Simulation summary

Compound & System & Method & Remark & Bond dissociation energy at 0 K [eV] \\
\hline
splitting of a free CoI3 molecule into neutral CoI2 and I fragments & - & B2GP-PLYP-D3(BJ)//ωB97X-D3(BJ) & not checked against measurements & 1.05 \\
gas-phase dissociation TaO(OMe)3 → TaO(OMe)2 + OCH3 & - & B2GP-PLYP-D3(BJ)//ωB97X-D3(BJ) & not checked against measurements & 5.05 \\
Co(SiH3)(CO)4(g) dissociating to Co(SiH3)(CO)3(g) and CO(g) & - & ωB97M-V//ωB97X-D3(BJ) & not checked against measurements & 1.39 \\
gas-phase dissociation SiH2(OEt)2 → SiH2(OEt) + OEt & - & r2SCAN-D4//ωB97X-D3(BJ) & not checked against measurements; a structure keeps a stray imaginary mode & 4.66 \\
the gas-phase dissociation GeH3(NHtBu) → GeH3 + NHtBu & - & ωB97M-V//ωB97X-D3(BJ) & not checked against measurements & 3.28 \\
gas-phase dissociation AlMeBr → AlBr + CH3 & - & B2GP-PLYP-D3(BJ)//ωB97X-D3(BJ) & not checked against measurements & 1.45 \\
the gas-phase dissociation C2F5CN → CF2CN + CF3 & parent molecule: pentafluoropropionitrile & PBE0-D3(BJ)//ωB97X-D3(BJ) & not checked against measurements & 3.39 \\
fragmentation of AlCl into aluminum and chlorine atoms in the vapor phase & - & B2GP-PLYP-D3(BJ)//ωB97X-D3(BJ) & not checked against measurements & 5.15 \\
CoF(CO)2(g) dissociating to CoF(CO)(g) and CO(g) & - & PBE0-D3(BJ)//ωB97X-D3(BJ) & not checked against measurements & 0.92 \\
the gas-phase dissociation MoO2MeCl → MoO2Cl + CH3 & - & B2GP-PLYP-D3(BJ)//ωB97X-D3(BJ) & not checked against measurements & 3.04 \\
gas-phase dissociation Bi(OtBu) → Bi + OtBu & - & B2GP-PLYP-D3(BJ)//ωB97X-D3(BJ) & not checked against measurements & 2.40 \\
gas-phase dissociation MgH(OMe) → Mg(OMe) + H & - & B2GP-PLYP-D3(BJ)//ωB97X-D3(BJ) & not checked against measurements & 2.86 \\
W(CO)3(N2)(g) dissociating to W(CO)3(g) and N2(g) & - & PBE0-D3(BJ)//ωB97X-D3(BJ) & not checked against measurements & 1.14 \\
gas-phase dissociation ZrCl4(NHMe2) → ZrCl3(NHMe2) + Cl & - & r2SCAN-D4//ωB97X-D3(BJ) & not checked against measurements & 4.76 \\
gas-phase dissociation TaF5(SMe2) → TaF4(SMe2) + F & - & PBE0-D3(BJ)//ωB97X-D3(BJ) & not checked against measurements & 6.08 \\
the gas-phase dissociation GeH2(OMe2) → GeH2 + Me2O & - & B2GP-PLYP-D3(BJ)//ωB97X-D3(BJ) & not checked against measurements & 0.73 \\
the gas-phase dissociation NbEtF4 → NbEtF3 + F & - & ωB97M-V//ωB97X-D3(BJ) & not checked against measurements & 5.32 \\
splitting of a free MnOCl2 molecule into neutral MnOCl and Cl fragments & - & ωB97M-V//ωB97X-D3(BJ) & not checked against measurements; spin-contaminated & 2.70 \\
splitting of a free POBr2 molecule into neutral PBr2 and O fragments & - & PBE0-D3(BJ)//ωB97X-D3(BJ) & not checked against measurements & 4.78 \\
AlCl3(C2H4)(g) dissociating to AlCl3(g) and C2H4(g) & - & PBE0-D3(BJ)//ωB97X-D3(BJ) & not checked against measurements & 0.61 \\
the gas-phase dissociation CHF=CH → C2HF + H & parent molecule: 2-fluorovinyl radical & r2SCAN-D4//ωB97X-D3(BJ) & not checked against measurements & 2.32 \\
CH2OH(g) dissociating to CH2(g) and OH(g) & parent molecule: hydroxymethyl radical & PBE0-D3(BJ)//ωB97X-D3(BJ) & not checked against measurements & 4.52 \\
gas-phase dissociation SbCl2(SMe) → SbCl2 + SMe & - & ωB97M-V//ωB97X-D3(BJ) & not checked against measurements & 2.49 \\
the gas-phase dissociation Sb(OMe)2 → Sb(OMe) + OCH3 & - & r2SCAN-D4//ωB97X-D3(BJ) & not checked against measurements & 2.69 \\
splitting of a free RuOCl molecule into neutral RuCl and O fragments & - & r2SCAN-D4//ωB97X-D3(BJ) & not checked against measurements; a ground state's spin is unsure & 5.20 \\
the gas-phase dissociation TiMeCl → TiMe + Cl & - & r2SCAN-D4//ωB97X-D3(BJ) & not checked against measurements & 4.94 \\
splitting of a free SnFCl molecule into neutral SnCl and F fragments & - & CCSD(T)//ωB97X-D3(BJ) & not checked against measurements & 5.11 \\
the gas-phase dissociation PMe2(SMe) → PMe(SMe) + CH3 & - & CCSD(T)//ωB97X-D3(BJ) & not checked against measurements & 2.88 \\
gas-phase dissociation AlMePh → AlPh + CH3 & - & CCSD(T)//ωB97X-D3(BJ) & not checked against measurements & 1.85 \\
gas-phase dissociation AsH(NHMe)2 → As(NHMe)2 + H & - & B2GP-PLYP-D3(BJ)//ωB97X-D3(BJ) & not checked against measurements & 2.85 \\
gas-phase dissociation WO2(OMe)2 → WO2(OMe) + OCH3 & - & ωB97M-V//ωB97X-D3(BJ) & not checked against measurements & 4.53 \\
B(SiCl3)Cl2(g) dissociating to BCl2(g) and SiCl3(g) & - & CCSD(T)//ωB97X-D3(BJ) & not checked against measurements & 3.77 \\